First-principles data

r²SCAN shifted to the HSE06 gap run on dittmarite-type KMgPO4·H2O finished: E_onset (direct absorption, α = 1/μm) = 7.99 eV, calculated onset–gap separation (E_onset − E_gap) = 1.03 eV, E_onset (direct absorption, α = 10/μm) = 8.60 eV, α at 589 nm (direct transitions only) = 0.00 per μm, theoretical maximum power conversion efficiency of a 0.5 μm thick solar cell from direct absorption = 0.0 %
r²SCAN+U+rVV10 shifted to the HSE06 gap run on Na2Ag2MnCl6 [C2/m] finished: refractive index at 589 nm for light polarized at 11° to a = 1.83, refractive index at 589 nm for light polarized along b = 1.85, refractive index n for 589 nm light polarised at 31° to the c axis = 1.85
r2SCAN meta-GGA run on Li2C2O4 [P21/c] finished: compression modulus = 29 GPa
r2SCAN meta-GGA run on V2W3Cr2 [R-3m] (remark: metallic, and in good metals electrons carry most of the heat) finished: bulk-to-shear modulus ratio = 1.88, P-wave velocity VP = 5.24 km/s, transverse elastic wave velocity vt = 2.93 km/s, average sound velocity = 3.26 km/s, Debye temp. = 403 K, minimum phonon thermal conductivity = 1.1 W m⁻¹ K⁻¹